First-principles data

reaction GeH(OH)2-GeH3 + OH⁻ (Ge-Ge cleavage, aqueous, Ge cluster model), 1 M etchant, 3 more waters treated explicitly, associative channel by ωB97M-V/SMD//B3LYP-D4 (remark: this method missed its lab check) => Eel(product complex) − Eel(separated reactants) -61.6 kJ mol⁻¹
appearance of H⁺ from gaseous CHClBrI under electron impact (co-products: CClBrI + 2 e⁻) by PBE0-D3(BJ)//ωB97X-D3(BJ) => Eth (thermochemical, 0 K) 17.37 eV